DFT results

1. Sc3RhGa5 [Amm2]: r2SCAN principal EFG component V_zz at the Rh site 1.69 ×10²¹ V/m², η of the EFG at Rh 0.13
2. Sc2HfZn8 [C2/m]: r2SCAN principal EFG component V_zz at the Sc site 1.35 ×10²¹ V/m², η of the EFG at Sc 0.79, size of the Sc NMR quadrupolar coupling C_Q 7.18 MHz, highest nuclear quadrupole resonance frequency of scandium 1.43 MHz, principal EFG component V_zz at the Hf site 17.5 ×10²¹ V/m², η of the EFG at Hf 0.52
3. NbFe2Pt8 [C2/m]: r2SCAN principal EFG component V_zz at the Nb site -1.19 ×10²¹ V/m², η of the EFG at Nb 0.31, size of the Nb NMR quadrupolar coupling C_Q 9.19 MHz, highest nuclear quadrupole resonance frequency of niobium 1.52 MHz, principal EFG component V_zz at the Fe site 0.96 ×10²¹ V/m², η of the EFG at Fe 0.92
4. FeCo2Pt [I-4m2]: r2SCAN principal EFG component V_zz at the Fe site -0.75 ×10²¹ V/m², η of the EFG at Fe 0.00
5. Fe2YSi3 [Cmcm, orthorhombic]: r2SCAN principal EFG component V_zz at the Y site -2.41 ×10²¹ V/m², η of the EFG at Y 0.97, principal EFG component V_zz at the Fe site -2.06 ×10²¹ V/m², η of the EFG at Fe 0.08
6. Tl2KF3 [Immm, orthorhombic]: r2SCAN principal EFG component V_zz at the K site 0.95 ×10²¹ V/m², η of the EFG at K 0.87, size of the K NMR quadrupolar coupling C_Q 1.38 MHz, highest nuclear quadrupole resonance frequency of potassium 0.772 MHz, principal EFG component V_zz at the Tl site -3.39 ×10²¹ V/m², η of the EFG at Tl 0.56
7. Zn2PdLa2 [C2/m, monoclinic]: r2SCAN principal EFG component V_zz at the Pd site 11.7 ×10²¹ V/m², η of the EFG at Pd 0.02, size of the Pd NMR quadrupolar coupling C_Q 187 MHz, highest nuclear quadrupole resonance frequency of palladium 56.1 MHz
8. SiS2 [Pna21, orthorhombic]: r2SCAN principal EFG component V_zz at the Si site -0.70 ×10²¹ V/m², η of the EFG at Si 0.58
9. Al5Ga [P-3m1, trigonal]: r2SCAN principal EFG component V_zz at the Ga site -3.46 ×10²¹ V/m², η of the EFG at Ga 0.00, size of the Ga NMR quadrupolar coupling C_Q 14.3 MHz, highest nuclear quadrupole resonance frequency of gallium 7.16 MHz
10. GaZn2F8 [P-1, triclinic]: r2SCAN+rVV10 principal EFG component V_zz at the Zn site 4.63 ×10²¹ V/m², η of the EFG at Zn 0.08, size of the Zn NMR quadrupolar coupling C_Q 13.7 MHz, highest nuclear quadrupole resonance frequency of zinc 4.10 MHz, principal EFG component V_zz at the Ga site 4.66 ×10²¹ V/m², η of the EFG at Ga 0.03
11. C18H18O [P21, monoclinic]: r2SCAN+rVV10 principal EFG component V_zz at the O site -18.1 ×10²¹ V/m², η of the EFG at O 0.29, size of the O NMR quadrupolar coupling C_Q 11.2 MHz, highest nuclear quadrupole resonance frequency of oxygen 3.31 MHz
12. C8H23AgN2O5 [P-1]: r2SCAN+rVV10 principal EFG component V_zz at the Ag site -21.7 ×10²¹ V/m², η of the EFG at Ag 0.21
13. La6RhIr3 [P21/m]: r2SCAN principal EFG component V_zz at the Rh site -6.56 ×10²¹ V/m², η of the EFG at Rh 0.42
14. PtPd6Mn2 [C2/m, monoclinic]: r2SCAN principal EFG component V_zz at the Mn site -0.96 ×10²¹ V/m², η of the EFG at Mn 0.80, size of the Mn NMR quadrupolar coupling C_Q 7.63 MHz, highest nuclear quadrupole resonance frequency of manganese 2.09 MHz
15. Ti4Hf3As4 [Immm, orthorhombic]: r2SCAN principal EFG component V_zz at the Ti site -2.31 ×10²¹ V/m², η of the EFG at Ti 0.41, size of the Ti NMR quadrupolar coupling C_Q 13.8 MHz, highest nuclear quadrupole resonance frequency of titanium 2.91 MHz
16. CuC4N10H10Br2 [P-1, triclinic]: r2SCAN+rVV10 principal EFG component V_zz at the Cu site -8.80 ×10²¹ V/m², η of the EFG at Cu 0.10, size of the Cu NMR quadrupolar coupling C_Q 46.8 MHz, highest nuclear quadrupole resonance frequency of copper 23.4 MHz, principal EFG component V_zz at the Br site 25.9 ×10²¹ V/m², η of the EFG at Br 0.23
17. Pd8AuSb2 [C2/m]: r2SCAN principal EFG component V_zz at the Sb site -9.57 ×10²¹ V/m², η of the EFG at Sb 0.87, size of the Sb NMR quadrupolar coupling C_Q 126 MHz, highest nuclear quadrupole resonance frequency of antimony 34.0 MHz
18. IrRhLaAs2 [P4/nmm, tetragonal]: r2SCAN principal EFG component V_zz at the La site 0.21 ×10²¹ V/m², η of the EFG at La 0.00, size of the La NMR quadrupolar coupling C_Q 1.06 MHz, highest nuclear quadrupole resonance frequency of lanthanum 0.228 MHz, principal EFG component V_zz at the Rh site -3.97 ×10²¹ V/m², η of the EFG at Rh 0.00
19. Ca3Se2O6Cl2 [C2, monoclinic]: r2SCAN principal EFG component V_zz at the Se site -36.4 ×10²¹ V/m², η of the EFG at Se 0.12, principal EFG component V_zz at the Cl site 2.60 ×10²¹ V/m², η of the EFG at Cl 0.76, size of the Cl NMR quadrupolar coupling C_Q 5.15 MHz, highest nuclear quadrupole resonance frequency of chlorine 2.81 MHz
20. Ni2La2Ge3 [Cmcm, orthorhombic]: r2SCAN principal EFG component V_zz at the Ni site -2.08 ×10²¹ V/m², η of the EFG at Ni 0.18, size of the Ni NMR quadrupolar coupling C_Q 8.16 MHz, highest nuclear quadrupole resonance frequency of nickel 4.10 MHz
21. AgLaSi [Immm, orthorhombic]: r2SCAN principal EFG component V_zz at the Si site 1.89 ×10²¹ V/m², η of the EFG at Si 0.46
22. Zr3CS3 [P21/m, monoclinic]: r2SCAN principal EFG component V_zz at the C site 0.12 ×10²¹ V/m², η of the EFG at C 0.35
23. La2Rh3Pt [R-3m]: r2SCAN principal EFG component V_zz at the La site 1.60 ×10²¹ V/m², η of the EFG at La 0.00, size of the La NMR quadrupolar coupling C_Q 7.98 MHz, highest nuclear quadrupole resonance frequency of lanthanum 1.71 MHz, principal EFG component V_zz at the Rh site -9.78 ×10²¹ V/m², η of the EFG at Rh 0.05
24. Ga3Pd2Ba3 [Cmcm, orthorhombic]: r2SCAN principal EFG component V_zz at the Pd site -8.23 ×10²¹ V/m², η of the EFG at Pd 0.68, size of the Pd NMR quadrupolar coupling C_Q 131 MHz, highest nuclear quadrupole resonance frequency of palladium 36.7 MHz
25. Au5Cu4Ta [P4/mmm, tetragonal]: r2SCAN principal EFG component V_zz at the Ta site 14.3 ×10²¹ V/m², η of the EFG at Ta 0.00, size of the Ta NMR quadrupolar coupling C_Q 1097 MHz, highest nuclear quadrupole resonance frequency of tantalum 235 MHz
26. CuYLaSi3 [Fmmm, orthorhombic]: r2SCAN principal EFG component V_zz at the La site -2.76 ×10²¹ V/m², η of the EFG at La 0.27, size of the La NMR quadrupolar coupling C_Q 13.7 MHz, highest nuclear quadrupole resonance frequency of lanthanum 2.92 MHz, principal EFG component V_zz at the Y site -3.18 ×10²¹ V/m², η of the EFG at Y 0.02
27. Al2NbHf3 [P-3m1, trigonal]: r2SCAN principal EFG component V_zz at the Nb site 4.21 ×10²¹ V/m², η of the EFG at Nb 0.00, size of the Nb NMR quadrupolar coupling C_Q 32.6 MHz, highest nuclear quadrupole resonance frequency of niobium 5.43 MHz, principal EFG component V_zz at the Al site 0.53 ×10²¹ V/m², η of the EFG at Al 0.00
28. AlCuCaSi2 [I-4m2, tetragonal]: r2SCAN principal EFG component V_zz at the Si site 2.14 ×10²¹ V/m², η of the EFG at Si 0.07
29. MnRh5Ga4 [P4/mmm]: r2SCAN principal EFG component V_zz at the Mn site 1.56 ×10²¹ V/m², η of the EFG at Mn 0.00, size of the Mn NMR quadrupolar coupling C_Q 12.5 MHz, highest nuclear quadrupole resonance frequency of manganese 3.75 MHz
30. W2AmCsO8 [C2/c, monoclinic]: r2SCAN principal EFG component V_zz at the Cs site 4.39 ×10²¹ V/m², η of the EFG at Cs 0.56, size of the Cs NMR quadrupolar coupling C_Q 0.364 MHz, highest nuclear quadrupole resonance frequency of cesium 0.076 MHz, principal EFG component V_zz at the W site 30.6 ×10²¹ V/m², η of the EFG at W 0.64
31. Ag2Si2O5 [Pbcn, orthorhombic]: r2SCAN principal EFG component V_zz at the Ag site -8.81 ×10²¹ V/m², η of the EFG at Ag 0.56, principal EFG component V_zz at the Si site -2.35 ×10²¹ V/m², η of the EFG at Si 0.18
32. C8H22I6N2Sn2 [C2/c]: r2SCAN+rVV10 principal EFG component V_zz at the N site 0.86 ×10²¹ V/m², η of the EFG at N 0.31, size of the N NMR quadrupolar coupling C_Q 0.426 MHz, highest nuclear quadrupole resonance frequency of nitrogen 0.353 MHz, principal EFG component V_zz at the Sn site -7.64 ×10²¹ V/m², η of the EFG at Sn 0.19